Computed values

the Σ5 (001) twist grain boundary in fcc Ir by r²SCAN => d_min(Ir-Ir) 2.50 Å